Simulation summary

* Hf4Se7S in Pm: HSE06+D3(BJ) hole mass (harmonic mean over directions) 0.271 m_e, shear modulus (Hill average) 25.97 GPa, Young's modulus (Hill average) 64.79 GPa, highest zone-centre vibration of the computed cell 308.8 cm⁻¹, energy of mixing from HfS2 and HfSe2 in the R-3m structure 1.795 meV/atom, Poisson's ratio (Hill average) 0.247
* PtSeO3 in P21/m: mBEEF hole mass (harmonic mean over directions) 2.274 m_e
* Ga2GeSe in I-42d: OFR2 hole mass (harmonic mean over directions) 0.090 m_e
* SrSn2Te3 in Immm: BLYP hole mass (harmonic mean over directions) 0.152 m_e